{"compound": "CdGeInSe4Tl", "space_group": "#23", "method": "r²SCAN0", "remark": "doubtful: the cell and its end members may not have kept one structure", "formation energy referenced to the I-42m phases of Tl2CdGeSe4 and In2CdGeSe4 [meV atom⁻¹]": 1.085}